First-principles data

Y₃ScBi₄O₁₂ (yttrium scandium bismuth oxide) (Pm) | PBEsol | volume 15 Å³/atom
HgGaBr₄ (mercury gallium bromide) (P1̄), +4.5% biaxial strain parallel to (001), zero out-of-plane strain | GW (G0W0 from PBE) | calculated band gap 4.3 eV
Hf-Mn-Cu compound Hf₅Mn₄Cu (P4/mmm) | SOGGA (remark: doubtful: it includes the strain energy of another functional's geometry) | formation energy -0.1 eV/atom
SO₃ (sulphur trioxide) (P2₁/c), +2% uniaxial deformation along [001], cell otherwise fixed | rev-vdW-DF2 | hole mass (harmonic mean over directions) 3.963 m_e | energy relative to the unstrained cell -0.178 meV/atom | uniaxial stress, positive in tension 0.383 GPa
211 MAX phase vanadium aluminum carbide, -0.8% equibiaxial strain in (112̄0) | r2SCAN | lattice constant a 2.872 Å | lattice constant c 13.01 Å | density 5.001 g/cm³ | mean distance to the nearest neighbour 2.177 Å | shortest distance from V to its first shell of neighbours 2.002 Å | longest distance from V to its first shell of neighbours 2.012 Å; vs observed: unstrained V2AlC (MAX phase, P63/mmc): a = 2.91, c = 13.1 Å (single crystal), density = 4.87 g/cm³ (single crystal, theoretical density from lattice constants)
Cs₂Te₃ (cesium telluride) (Cmc2₁), +2% uniaxial deformation along [100], cell otherwise fixed | r2SCAN | mean distance to the nearest neighbour 3.225 Å | shortest distance from Cs to its first shell of neighbours 3.851 Å | longest distance from Cs to its first shell of neighbours 4.141 Å
Na₂SnCl₄I₂ (I4/mmm) | GW (G0W0 from r2SCAN) | calculated smallest direct gap 4.008 eV | median energy of the optical transitions 9.974 eV
ordered Nb₂In₀.₅Al₀.₅C (P6̄m2) | RPA@r2SCAN | formation energy -0.6 eV/atom
beta1-potassium hexafluorouranate(IV) | PBEsol | formation energy -3.3 eV/atom
ordered Hg₀.₅Mg₀.₅Se₀.₅Te₀.₅ (P4̄m2) | r2SCAN | hole mass (harmonic mean over directions) 0.240 m_e
alpha-selenium(IV) oxide, uniaxial [100] strain of -2.4% | HSE06+D3(BJ) | onset of strong absorption (10 per μm) 5.429 eV | reflectance at 589 nm 11.43 % | refractive index at 589 nm 2.022 | extinction coefficient at 589 nm 0.000 | refractive index at 193 nm 2.770 | extinction coefficient at 193 nm 1.170; vs observed: unstrained SeO2 (P42/mbc): refractive index = 1.76 (at 589 nm)
Ti-Ru-Ni-Al compound Ti₄Ru₂NiAl₉ (P4mm), uniaxial [001] strain of +3% | PET-OMat-S (machine-learned potential) | volume 15 Å³/atom
C₁₆H₄F₁₀N₄ (P1̄) | HSE06+D3(BJ) | calculated band gap 3.4 eV
Ca₃Sc₂HfO₉ (calcium scandium hafnium oxide) (P3̄m1) | PBEsol | volume 13 Å³/atom
BaSr₂Bi₂O₆ (barium strontium bismuth oxide) (I4/mmm) | HSE06 | calculated band gap 1.2 eV
Fe3Sn (P63/mmc) | HISS | calculated band gap 0.0 eV